Task: estimate the DFT-HSE06 result for MgSc6HfO12 (C2, #5).
Answer: calculated widest DOS gap near the Fermi level E_F 5.456 eV and calculated electronic gap between occupied and empty levels 5.456 eV